* Ni3Pd3Sn2 (Pm): DFT (PBE) mean distance from the Pd site to its 12 nearest neighbours 2.770 Å
* pyrite-type ZnSe2: DFT-LDA volume 19.6 Å³ per atom
* TaRhCo2 (No. 123): DFT (PBE) density of states within about 0.2 eV of the Fermi level 0.806 states/eV per atom, mean Fermi velocity 3.132 10⁵ m/s, shear modulus (Hill average) 137.5 GPa, Young's modulus (Hill average) 349.2 GPa, elastic constant C11 385.8 GPa, elastic constant C12 202.3 GPa
* In2AuSn (No. 156): SevenNet-l3i5 (machine-learned potential) formation energy -0.05 eV per atom
* HfTi3Se5O3 (No. 25), at 9 GPa: DFT (PBE) density of states within about 0.4 eV of the Fermi level 0.243 states/eV per atom
* SnSi3C2Ge2 (Pm): DFT-LDA formation energy 0.25 eV per atom
* Zr2VCN2 (P3m1): PET-OMAD-S (machine-learned potential) bulk modulus 249 GPa
* HfTiO4 (P-4m2), on the lattice of HfSnO4: hybrid DFT (HSE06) theoretical band gap 3.62 eV [expt.: HfTiO4 (orthorhombic, Pbcn): optical gap = 3.42 eV (film, annealed, indirect allowed transition, XPS Hf:Ti 0.38:0.62, optical absorption)]
* LiH2AlCO5 (No. 74): PBE+D3(BJ) volume 9.2 Å³ per atom
* WReS3Se (No. 156): PBE+D3(BJ) density of states within about 0.2 eV of the Fermi level 0.462 states/eV per atom, spin polarisation near the Fermi level 18.93 %, largest spin moment on one atom 0.473 μB
* In5P2AsN2 (No. 8): HSEsol theoretical band gap 0.00 eV
* Ga3Al3N5As (No. 8), (001) biaxial strain, ε = -1%: DFT (r2SCAN) density of states within about 0.4 eV of the Fermi level 0.041 states/eV per atom